DFT results

1. ReMo2S5Te [Cm]: r²SCAN+D3(BJ) (remark: doubtful: the cell and its end members may not have kept one structure) energy of mixing from Mo3S5Te and Re3S5Te in the Cm structure 9.733 meV/atom